{"compound": "SiO2 on polar 4H-SiC surfaces", "system": "O atom (bonded to 2 Si at 1.58 to 1.84 Å with an angle of 115°; 1.8 Å from the defect's centre; 3.0 Å into the amorphous SiO2 from the interface at the Si face (0001) of 4H-SiC) at a Si dangling bond (backed by three O) (charge -1; 4.7 Å into the amorphous SiO2 from the interface at the Si face (0001) of 4H-SiC) in a stack", "method": "r²SCAN ΔSCF on HSE06 geometries", "remark": "atoms' shifts narrowly missed their lab check; one small model of the interface", "O 1s binding energy shift relative to the average inside the defect-free amorphous SiO2 [eV]": -2.65}
{"compound": "zinc-blende GaAs", "space_group": "F-43m", "system": "interstitial B, charge +1, no free-carrier scattering, 1e20 defects/cm³", "method": "HSE06 (partly with r²SCAN force constants) + T-matrix and Boltzmann transport", "remark": "the same calculation in r2SCAN missed its lab check on dopants that give free carriers; the defect's scattering is probably a little low; from a small supercell, whose images affect the defect strongly", "average phonon-defect scattering rate at 0.5 THz due to force-constant changes only [ns⁻¹]": 0.034, "average phonon-defect scattering rate at 1 THz due to force-constant changes only [ns⁻¹]": 0.90, "average phonon-defect scattering rate at 1.5 THz due to force-constant changes only [ns⁻¹]": 20, "average phonon-defect scattering rate at 2 THz due to force-constant changes only [ns⁻¹]": 83, "average phonon-defect scattering rate at 3 THz due to force-constant changes only [ns⁻¹]": 64, "average phonon-defect scattering rate at 4 THz due to force-constant changes only [ns⁻¹]": 97}
{"compound": "aqueous C3H5NO2S²⁻", "system": "singlet; ligand, in any protonation state: L-cysteinate", "method": "B3LYP-D4/C-PCM with 12 explicit outer waters", "⟨nHB⟩ donated to outer-shell waters": 0.0, "average number of HBs accepted from the outer solvating waters": 8.7}
{"compound": "clean Mo(110)", "system": "reaction PhSH → S* + C6H5* + H* (in which further bonds part too; PhSH = benzenethiol), in-plane cell area 1.12 nm²", "method": "RPBE//r²SCAN+rVV10", "remark": "r2SCAN+rVV10 missed its lab check on barriers", "transition-state energy relative to the adsorbed state [eV]": 0.44, "transition-state energy relative to the separated reactants [eV]": -0.97}
{"compound": "Sr adatom on free-standing graphene with a H-passivated six-atom pore (one ring missing), one H on each of the 6 rim atoms", "method": "rev-vdW-DF2 on r²SCAN+rVV10 geometries", "remark": "not checked against measurements; assumes that the spin changes freely", "activation energy for penetration of the sheet from the site where it lands [eV]": 1.72}
{"compound": "C", "space_group": "Fd-3m", "system": "Y substitutional, net charge -1 per defect, number density 1 x 10^20/cm^3, scattering by free charge carriers excluded", "method": "PBEsol (partly with r²SCAN force constants) + T-matrix and Boltzmann transport", "remark": "the same calculation in r2SCAN missed its lab check on dopants that give free carriers; from a small supercell, whose images affect the defect strongly", "mean inverse phonon lifetime at 4 THz from the defect mass difference alone [ns⁻¹]": 2.9, "mean inverse phonon lifetime at 6 THz from the defect mass difference alone [ns⁻¹]": 32, "mean inverse phonon lifetime at 8 THz from the defect mass difference alone [ns⁻¹]": 480, "mean inverse phonon lifetime at 12 THz from the defect mass difference alone [ns⁻¹]": 140, "mean inverse phonon lifetime at 16 THz from the defect mass difference alone [ns⁻¹]": 65, "mean inverse phonon lifetime at 24 THz from the defect mass difference alone [ns⁻¹]": 79}
{"compound": "bare RuAl (110) substrate", "system": "Pt atom (bonded to 3 C, and to 2 Al and 2 Ru of the surface) of intact adsorbed Pt(MeCp)Me3, adsorbate coverage of 1.00 per nm²", "method": "r²SCAN ΔSCF on r²SCAN+rVV10 geometries", "remark": "not checked against measurements; partly dissociated, with a bond stretched by over 18%; at best metastable, as a reacted form is lower; less sure for a transition metal in a compound", "core-level Pt 4f7/2 binding-energy shift (relative to Pt bonded to 8 C in gaseous Pt(MeCp)Me3, after adding the adsorbate-free surface's work function) [eV]": -2.02, "initial-state part of the Pt 4f7/2 shift (relative to Pt bonded to 8 C in gaseous Pt(MeCp)Me3, after adding the adsorbate-free surface's work function) [eV]": 0.63, "final-state (screening) part of the Pt 4f7/2 shift (relative to Pt bonded to 8 C in gaseous Pt(MeCp)Me3, after adding the adsorbate-free surface's work function) [eV]": -2.65}
{"compound": "4H-SiC", "space_group": "P63mc", "system": "complex formed by C-site B and C-site B, 4H polytype, charge +1, spin 1/2, on the quasi-cubic site of C and the quasi-cubic site of C, about C1 symmetry, nucleus: Si with 3 C at 1.88 to 1.89 Å and 1 B at 1.97 Å, 1.97 Å from the atom with the most spin", "method": "HSE06 hybrid DFT", "remark": "probably depends on the cell's size; the isotropic part lacks core polarization", "isotropic hyperfine constant a(²⁹Si) [MHz]": 15.0, "silicon-29 dipolar hyperfine coupling constant (A∥ − A_iso)/2 [MHz]": -6.83}
{"compound": "wurtzite ZnO", "space_group": "P63mc", "system": "Sn on Zn's site next to a vacancy of Zn, charge +1, spin 1/2, about C1 symmetry, nucleus: Zn with 4 O at 1.94 to 2.00 Å, 2.0 Å from the atom with the most spin", "method": "DD-PBE0 on HSE06 geometries", "remark": "the isotropic part lacks core polarization", "⁶⁷Zn isotropic hyperfine interaction A_iso [MHz]": -20.1, "⁶⁷Zn anisotropic hyperfine constant b (A∥ = a + 2b) [MHz]": -2.00}
{"compound": "BaIrP", "space_group": "P213", "system": "structure optimized with r2SCAN", "method": "r²SCAN + spin-orbit coupling + Boltzmann transport with a constant mean free path", "remark": "the same calculation in r2SCAN missed its lab check", "normal Hall coefficient at 295 K (low field, negative for n-type conduction) [×10⁻¹⁰ m³/C]": 9.10}
{"compound": "hydrogenated amorphous SiC with 42 atomic percent hydrogen (simulated as Si40C44H60)", "system": "reaction Si-C + H2 → Si-H + H-C of one molecule with one Si-C bond, at one 1.94 Å bond picked for a low transition state, with the attacked Si bonded to 3 C and 1 Si, and the leaving C to 1 H and 3 Si at angles of 105°, 111° and 112° to the bond", "method": "transition-state theory on r²SCAN+rVV10", "remark": "not checked against measurements; the glass is a bond-switching model; other bonds change too; may be several orders of magnitude too high; no tunnelling or back reaction", "base-10 logarithm of the unimolecular rate constant in s⁻¹ for reaction of the pre-reactive complex at 25 °C": -8.1, "log10 of the rate in s⁻¹, normalized per bond, at the equilibrium gas loading for 1 bar and 25 °C": -28.1}
{"compound": "HfZrO4", "space_group": "Pc", "system": "O-site F, ordered alloy, lowest-energy configuration for each charge state", "method": "DD-r²SCAN", "remark": "not checked against measurements", "trace of the relaxation volume tensor for q = -1, EF at the VBM [Å³]": 4.4, "defect relaxation volume in charge state -1 at EF = E_CBM [Å³]": 2.3, "strain derivative of the defect formation energy, dE_f/dε, for biaxial tension in the (001) plane, q = -1, EF at the VBM [meV/%]": 12, "rate of change of formation energy with axial tensile strain, stress applied along [100] only, charge -1, electron chemical potential at the valence band maximum [meV/%]": 27}